Calculated properties

formula  case  theory  remark  result
5-layer stack of BN in Ab Ca Ab Bc Ca stacking  site letters run upward through the stack, cations lowercase and anions uppercase  r2SCAN+rVV10  not checked against measurements  interlayer binding energy (per interface) 21.53 meV/Å²
a 4-layer stack of WSe2 in AbA BaB AcA CaC stacking  sites lettered from the bottom, anions in capitals  r2SCAN+rVV10  not checked against measurements  interlayer binding energy (per interface) 22.25 meV/Å²; electrostatic potential step (vacuum above minus below) -49.3 mV; out-of-plane 2D polarization (positive upward) -0.437 pC/m
5-layer stack of WS2 in AbA BcB CaC AbA BaB stacking  site letters run upward through the stack, cations lowercase and anions uppercase  r2SCAN+rVV10  not checked against measurements  interlayer binding energy (per interface) 22.42 meV/Å²; electrostatic potential step (vacuum above minus below) -164.7 mV; out-of-plane 2D polarization (positive upward) -1.458 pC/m
bilayer α-In2Se3 (tetrahedral sides facing away from each other) sliding from AbBcA BaCcB to AbBcA CbAaC stacking  biaxial strain ε = -2%, site order: bottom to top, uppercase = anion  rev-vdW-DF2  not checked against measurements; a layer's own planes slip at some shifts, so it may keep its form only by symmetry; sensitive to the choice of valence shells  interlayer binding energy 17.28 meV/Å²; peak interlayer shear stress 338 MPa